Within r2SCAN+rVV10, the (001) facet of Ba₂Se₃Zn in Pnma, no. 62 is found to have a surface energy of 0.56 J/m².
Within r2SCAN+rVV10, the (110) facet of A15 niobium-tin is found to have a surface energy of 2.38 J/m².
Within r²SCAN, the (001) facet of C₃Ti₅V in C2/m, no. 12 is found to have a surface energy of 2.73 J/m².
Within r2SCAN+rVV10, the (101̄4) facet of Ga₂O₇Sb₂Sr in R32, no. 155 is found to have a surface energy of 0.93 J/m².
Within r²SCAN, the (101̄) facet of AgGa₇O₂₈Si₈ in P1, no. 1 (remark: may be polar) is found to have a surface energy of 1.06 J/m².
The (001) facet of Ge₃Ni₄Sn in P2₁/m, no. 11 (spin-unpolarized) was studied in r²SCAN, where its surface energy equals 1.29 J/m².
Within r²SCAN, the (11-23) surface of ScAuGe in P63mc is found to have a surface energy of 1.35 J/m².
Within r²SCAN, the (211) surface of BaMg9Ag2 in I41/amd is found to have a surface energy of 0.83 J/m².
The (101) facet of FeGaMn in Pnma, no. 62 was studied in r²SCAN, where its surface energy equals 1.74 J/m².
Within r²SCAN, the (0001) surface of La2Pt3Ge in R-3m is found to have a surface energy of 0.99 J/m².
The (001) facet of AgIn₅Se₈ in P4̄2m, no. 111 was studied in r2SCAN+rVV10 (remark: may be polar), where its surface energy equals 0.42 J/m².
The (111) facet of Cu₄DyPd in F4̄3m, no. 216 was studied in r²SCAN, where its surface energy equals 1.55 J/m².